DFT results

Crystal & Space group & Theory & Result \\
\hline
TaSi$_{2}$C$_{3}$ & P3m1 & MACE-MPA-0 (machine-learned potential) & VRH shear modulus G 89.62 GPa; VRH Young's modulus 232.5 GPa; single-crystal elastic constant C11 329.2 GPa; single-crystal elastic constant C12 125.0 GPa; single-crystal elastic constant C13 112.7 GPa; single-crystal elastic constant C33 360.0 GPa \\
TaW4Ru & Cmm2 & MACE-MPA-0 (machine-learned potential) & VRH shear modulus G 112.3 GPa; VRH Young's modulus 302.2 GPa; Poisson's ratio from the Hill-averaged bulk and shear moduli 0.345; longitudinal acoustic velocity (polycrystalline average) 5.201 km/s; v$_{t}$ (polycrystal) 2.531 km/s; θ$_{D}$^el 335.6 K \\
Ca$_{2}$AsPS$_{6}$ & R3 & PET-OMAD-S+D3(BJ) (machine-learned potential) & VRH shear modulus G 16.77 GPa; VRH Young's modulus 42.65 GPa; highest Γ-point phonon frequency of the simulation cell 572.4 1/cm; mixing energy relative to CaPS$_{3}$ and CaAsS$_{3}$ in the R$\bar{3}$ structure 3.482 meV/atom; Poisson's ratio from the Hill-averaged bulk and shear moduli 0.272 \\
Zn$_{2}$Hg$_{2}$MgTe$_{5}$ & I$\bar{4}$m2 & PET-MAD-S 1.6 (machine-learned potential) & VRH shear modulus G 16.06 GPa; VRH Young's modulus 42.64 GPa; single-crystal elastic constant C11 66.21 GPa; single-crystal elastic constant C12 21.13 GPa; single-crystal elastic constant C13 35.12 GPa; single-crystal elastic constant C33 56.88 GPa \\
Hf3Co3Ni3In2Ga & Imm2 & PET-OMat-S (machine-learned potential) & VRH shear modulus G 54.57 GPa; VRH Young's modulus 145.8 GPa; highest Γ-point phonon frequency of the simulation cell 209.0 1/cm; mixing energy relative to HfCoNiIn and HfCoNiGa in the F$\bar{4}$3m structure 5.861 meV/atom; Poisson's ratio from the Hill-averaged bulk and shear moduli 0.336; longitudinal acoustic velocity (polycrystalline average) 4.468 km/s \\
V$_{3}$Ta$_{2}$Ge & R$\bar{3}$m & MACE-MPA-0 (machine-learned potential) & VRH shear modulus G 90.12 GPa; VRH Young's modulus 232.5 GPa; single-crystal elastic constant C11 289.0 GPa; single-crystal elastic constant C12 132.7 GPa; single-crystal elastic constant C13 120.2 GPa; single-crystal elastic constant C33 336.6 GPa \\
Ga$_{4}$In$_{3}$SbAs$_{6}$ & Cm & PET-OMat-S (machine-learned potential) & VRH shear modulus G 29.41 GPa; VRH Young's modulus 73.88 GPa; Poisson's ratio from the Hill-averaged bulk and shear moduli 0.256; empirically predicted hardness H$_{V}$ 4.441 GPa; longitudinal acoustic velocity (polycrystalline average) 4.138 km/s; v$_{t}$ (polycrystal) 2.370 km/s \\
Pb$_{4}$SiGe$_{3}$ & P3m1 & PET-OMAD-S (machine-learned potential) & VRH shear modulus G 16.69 GPa; VRH Young's modulus 44.13 GPa; single-crystal elastic constant C11 65.55 GPa; single-crystal elastic constant C12 32.58 GPa; single-crystal elastic constant C13 24.72 GPa; single-crystal elastic constant C33 76.82 GPa \\